Simulation summary

r2SCAN+rVV10 predicts that TaNSe (space group R-3m) has a N(E_F) with SOC of 0.05 per eV per atom.
r2SCAN gives Sn4FeMg (space group I4/mcm) a N(E_F) with SOC of 0.26 per eV per atom.